DFT results

crystal & symmetry & system & lab value & functional & remark & result \\
\hline
copper monoiodide & P3m1 & 2D sheet, 1 layer & CuI (F-43m): ionisation energy = 6 eV (photoemission threshold) & PBEsol+D3(BJ) & - & ionization potential 4.75 eV \\
Ni2CuSn & Ama2 & (100) surface, 4.3 Å film & - & RPBE & doubtful: it includes the strain energy of another functional's geometry & γ_surf 1.11 J/m² \\
orthorhombic tridymite (SiO2) & C2221 & (110) surface, 4.4 Å film & SiO2 (amorphous): ionisation energy = 9.4 eV & GGA-PBEsol & - & ionization potential 8.38 eV \\
L12 Pt3Zn & - & (111) slab, 6.7 Å film & - & GGA-PBEsol & - & mean nearest-neighbor separation 2.707 Å; distance between the top and bottom atomic planes of the slab 4.589 Å; shortest interatomic contact 2.696 Å \\
magnesium chromate(VI) & I41/amd & - & MgCrO4 (phase not stated): formation enthalpy = -318.3 kcal/mol & GGA-PBEsol & - & heat of formation -2.15 eV atom⁻¹ \\
strontium disilicide & P4132 & (001) slab, 6.6 Å film & - & r2SCAN+D3(BJ) & - & electron work function 3.44 eV \\
W3MoS6Se2 & Cm & neutral S on the Se site (next to 3 W), 36-atom cell & - & PBE+D3(BJ) & - & average outward displacement of the defect's nearest neighbors -0.007 Å; largest atomic shift in the host crystal 0.037 Å \\
Fe2Co3 & I4/mmm & - & - & GGA-PBE & - & density of states within about 0.4 eV of the Fermi energy 0.782 states/eV per atom; spin polarization ratio near the Fermi energy -59.60 %; maximum local spin moment 2.719 Bohr magnetons \\